[RPBE//rev-vdW-DF2] reaction Ru(dmpd)2* → Ru(CH3C(CH2)CHC(CH2)CH2)(dmpd)* + H* on Ru(10-15) precovered with 11.8 H per nm², 1.69 nm² cell, dmpd: 2,4-dimethylpentadienyl (remark: it binds differently on the clean surface): transition-state energy relative to that on the clean surface, both referenced to the gas phase = 2.85 eV
[RPBE//rev-vdW-DF2] SiH(CH3)3* → Si(CH3)3* + H* on Ir(111) precovered with 7.8 CH3/nm², periodic surface cell of 1.03 square nanometres (remark: the barrier may be too high, as the path starts above the reactants' lowest state; the layer rearranges into a higher form than its reference, and a lower one may exist; the clean surface's value is doubtful): transition-state energy relative to that on the clean surface, both referenced to the gas phase = 2.71 eV